DFT results

With r2SCAN meta-GGA, we obtain for Fe5Ir7 in Cmmm a shear elastic modulus of 135 GPa, a Young's modulus of 347 GPa, a Poisson's ratio σ of 0.28, a density ρ of 16.8 g/cm^3, an incompressibility K of 263 GPa and a universal anisotropic index of 0.56.